With PBEsol+SOC, we obtain for the (010) surface of CrCuBaTe$_3$ in P2$_1$/m, No. 11 (thickness t = 4.2 Å) an ionization potential of 4.5 eV.

With DFT (PBEsol), we obtain for the (010) surface of FrSeO2F in P21/m (13.2 Å film) an ionization potential of 6.6 eV.